We ran DFT-r2SCAN on the 12 O atoms (those within 4 Å of the defect) at an O vacancy (charge +2; the missing O was bonded to 1 In, 1 Ga and 1 Zn; nearest metals In at 2.2 Å, Ga at 2.4 Å, Zn at 2.7 Å, Zn at 2.8 Å and In at 3.2 Å) in non-crystalline InGaZnO₄ (remark: not checked against measurements; a learned potential made the glass; without the cell's charged background, about 0.2 eV higher per unit of positive charge) and found that its mean initial-state chemical shift in O 1s binding energy with respect to the same sites in the defect-free host is 0.35 eV.